orthorhombic Ba₄Y₂Cu₅FeO₁₄ in Cmmm was studied in DFT (r2SCAN), where its rigidity modulus equals 65 GPa and its modulus of elasticity equals 165 GPa. monoclinic CdSnO₂(OH)₂ in C2/m (scheme: MBD-FI, parts: layers) was studied in HSE06+TS (on r2SCAN+rVV10's structures), where its HSE06+TS exfoliation energy equals 70.2 meV Å⁻². rhombohedral germanium monotelluride was studied in hybrid DFT (HSE06), where its calculated minimum direct band gap equals 1.08 eV and its calculated band gap in the presence of spin-orbit coupling equals 0.66 eV. Experiment gives it an optical gap of 0.8 eV (crystalline, approximate absorption edge, probably Burstein-shifted above the true gap). fergusonite praseodymium niobate was studied in hybrid DFT (HSE06) (remark: 4f levels left out), where its calculated energy band gap equals 5.35 eV. B3PS3 in C2221 (carriers: holes) was studied in HSE06 with spin-orbit coupling where it matters, at 300 K, where its m*_DOS,h (HSE06) equals 0.83 m_e. Ra2SnO4 in I4/mmm (element: O, temperature: 1200, vacancies: 2) was studied in PET-MAD, by classical dynamics, where its log₁₀ Dtr of O (or upper bound) at 1200 K for a vacancy fraction of 2% on its sublattice (universal-potential MD) equals -7.06 cm²/s, its log10 partial ionic conductivity of oxygen at 1200 K with 2% of O sites unoccupied (MD with a universal ML force field, value or upper bound) equals -1.74 S/cm and its O diffusion activation energy Ea (2% of O sites vacant, MD with a universal MLIP) equals 0.47 eV. Within DFT (r2SCAN), a neutral N vacancy in Si9O4N6 in Cm (N-rich) is found to have an E_f of 5.64 eV. tetragonal Hf₅C₃Bi₂ in I4/mmm was studied in DFT (r2SCAN), where its crystallographic density Dx equals 11.90 g/cm^3, its energy above the lowest-energy combination of other phases equals 80 meV/atom, its cohesive energy Ec equals 6.62 eV atom⁻¹ and its D(EF) equals 0.43 per eV per atom. Within DFT (r2SCAN), cubic Y₂Rh₆Si in Fm-3m is found to have a rigidity modulus of 54 GPa and a modulus of elasticity of 146 GPa. tetragonal Cs₃MgCl₅ in I4/mcm was studied in hybrid DFT (HSE06), where its calculated minimum direct band gap equals 5.99 eV. Within r2SCAN+U, β′-molybdenum(VI) oxide is found to have a formation enthalpy of -1.90 eV atom⁻¹. Experimentally, MoO3 (orthorhombic, Pnma) has a formation enthalpy of -745.17 kJ/mol (298.15 K, combustion calorimetry). KSiH3S in P21/c was studied in hybrid DFT (HSE06), where its calculated minimum direct band gap equals 4.81 eV, its crystallographic density Dx equals 1.38 g/cm^3 and its energy above the lowest-energy combination of other phases equals -18 meV/atom.